DFT results

At the rev-vdW-DF2 level, the band of the Si-O stretch of O bonded to Hf and Si (mixed with the C-C stretch of CH3 bonded to C; the higher in wavenumber of 2 such; 2 modes per cell) at the reacting site after the step O-H* + (O)2Hf(NEtMe)2* → (O)3Hf(NEtMe)* + HNEtMe (earlier: Hf(NEtMe)4 binds at O-H and loses NEtMe as HNEtMe, then the grafted group loses NEtMe as HNEtMe to another O-H) on amorphous SiO2 with 4.1 OH per nm² (1.5 nm² cell) (remark: not checked against measurements; one small patch, and a learned potential made the glass; the product may have lower forms) shows an absolute IR intensity A per cell (E-field perpendicular to the surface) of 290 km/mol.